Simulation summary

W (110) surface (Im-3m), 11.2 Å thick film by PW91 -> density of states within about 0.2 eV of the Fermi level 0.696 states/eV per atom
LuO3Y (P3m1) by HSE06@PBE -> calculated band gap 5.94 eV
PtSi2Ti (Pm), neutral Pt vacancy (VPt) (next to 4 Pt and 6 Si), supercell size: 32 atoms by PBEsol -> density of states within about 0.4 eV of the Fermi level 0.639 states/eV per atom
Au2PSbSi (Amm2) by PET-OMAD-S (machine-learned potential) -> volume 21.1 Å³ per atom
N2NbTi (10-10) surface (P-3m1), 10.1 Å thick film by PBEsol -> work function 4.08 eV
O2Sn (100) surface (P4_2/nmc), 10.8 Å thick film by HSE06 -> calculated band gap 1.63 eV [lab value: bulk O2Sn (P42/mnm): band gap = 3.5 eV (approximate)]
NiPd3Pt2Si3 (Pm) by PBEsol -> volume 13.6 Å³ per atom
CaGaGeH (P3m1), (11-20) surface, 4.2 Å film by PBE0@PBE -> calculated smallest direct gap 2.422 eV
Cd2Mg5Se7 (Immm) by PBEsol -> formation energy -1.02 eV per atom
NPPbZn (11-20) surface (P3m1), 3.8 Å thick film by PBEsol -> ionization potential 5.44 eV
RuCoNi2PtAl5 (Amm2) by PET-OMat-S (machine-learned potential) -> bulk modulus 172 GPa
VWN2 (Imm2), Nb substituting for V, 1 in 8 by PBEsol -> density of states within about 0.4 eV of the Fermi level 0.472 states/eV per atom
B2 FeRh (110) surface (Pm-3m), 6.3 Å thick film by r2SCAN (remark: doubtful: it includes the strain energy of another functional's geometry) -> surface energy 2.11 J/m²
Mg2La (I41/amd) by r2SCAN -> calculated band gap 0.00 eV [lab value: Mg2La (C15, Fd-3m): band gap = 0 eV (a metal, no gap)]
CTeW (Cmc2_1), isolated sheet, thickness of 3 layers by PBE+D3(BJ) (remark: doubtful) -> cleavage energy -0.01 J/m²
Cl3CsMn (R3m), neutral Cl vacancy (VCl) (site 1 of 3), relative to the pure elements, supercell of 30 atoms by PBEsol -> formation energy 3.38 eV
InGaS3 (R32) by PBE -> bulk modulus 76 GPa
Ge2Pt (100) surface (Pnnm), 14.4 Å thick film by PBE -> calculated band gap 0.00 eV [lab value: bulk Ge2Pt (Pnnm): band gap = 0 eV (metallic, no gap)]
alpha-Al2O3 by r2SCAN -> calculated band gap 7.33 eV [lab value: band gap = 8.7 eV (hR10, ceramic, >99% purity)]
NiPdZn2 (Pmmm), substitutional Au impurity at the Pd site (AuPd), 1 of 8 replaced by PBE -> substitution energy 0.70 eV
AsCaFe2P (I4mm), neutral P antisite on the As site (PAs), relative to the pure elements, supercell of 25 atoms by LDA (remark: doubtful: it includes the strain energy of another functional's geometry) -> formation energy -0.78 eV
SeTe2Zn3 (I-4m2), substitutional Sb impurity at the Te site (SbTe), 1 of 10 replaced by r²SCAN+D4 (remark: doubtful: the moment doesn't fit the electron count, so bands are partly filled on this k-mesh) -> net spin moment of the cell 0.832 μB, largest spin moment on one atom 0.096 μB
AgCuIn4 (I422), (100) surface, 10.2 Å film by PBE (remark: doubtful: it includes the strain energy of another functional's geometry) -> surface energy 0.62 J/m²
Pb4SnS5 (I4/mmm), Bi substituting for Pb (site 2 of 2), 12.5% Bi by PBEsol -> lattice constant a 4.161 Å, lattice constant c 29.21 Å, mean distance from the doped site to its 6 nearest neighbours 2.917 Å, change in volume per atom 0.082 %
SnSiO4 (C2221) by PBEsol -> formation energy -2.11 eV per atom
AgScSn (P-62m) by r2SCAN (remark: doubtful: it includes the strain energy of another functional's geometry) -> formation energy -0.50 eV per atom
C2Hf5N3 (C2/m) by rev-vdW-DF2 -> density of states within about 0.4 eV of the Fermi level 0.224 states/eV per atom
CHf4N4Ti (Cm), neutral interstitial C (C_i), supercell size: 30 atoms by LDA -> density of states within about 0.4 eV of the Fermi level 0.284 states/eV per atom
C2MoSi (P-4m2) by PET-OMAD-S (machine-learned potential) -> formation energy 0.36 eV per atom
Ca2N (R-3m), (11-20) surface, 5.3 Å film by WC -> work function 2.41 eV [lab value: Ca2N (R-3m): work function = 2.6 eV (plane perpendicular to the anionic electron layer)]
CoO3Sn (R32) by PW91 -> net magnetic moment 0.60 μB per atom
GaSiTh (100) surface (I-4m2), 8.3 Å thick film by r2SCAN -> calculated band gap 0.00 eV